Computed values

r2SCAN run on KPt3 in Pm-3m finished: density = 14.87 g/cm³, cohesive energy = 4.11 eV/atom, states at Fermi level = 0.775 per eV per atom
r2SCAN run on Ni2P2Zr in I4/mmm finished: volume = 13 Å³/atom